r²SCAN predicts that the Ca2Rh4ZnGa3 (101) surface in P-4m2 (terminated by a half layer of Ca over RhGa) has a work function Φ of 3.43 eV.

r²SCAN predicts that the (100) surface of Ag2Zn2F7 in Fd-3m (ending in 2 F (out of 5 F) over F) has a work function Φ of 6.93 eV.

r²SCAN+rVV10 predicts that the Cd2Sn2Sb3P (110) surface in C2 (terminated by Sb over Cd) has a work function Φ of 4.11 eV.

r²SCAN predicts that the Mn3FeCo4 (001) surface in P4/mmm (terminated by Co over Fe) has a work function Φ of 4.02 eV.

r²SCAN gives the GdAgSi (10-10) surface in P-62m (terminated by a half layer of Ag over Si) a work function Φ of 3.98 eV.

r²SCAN predicts that the Ba5LaO6 (001) surface in C2/m (terminated by a half layer of Ba over 3 O) has a work function Φ of 2.72 eV.

r²SCAN gives the (0001) surface of Y4Rh9Ge5 in R-3m (ending in Y over 3 Rh) a work function Φ of 2.52 eV.

r²SCAN+rVV10 predicts that the Sr8AuN4 (01-12) surface in R-3m (terminated by 2 Sr over AuN2) has a work function Φ of 2.24 eV.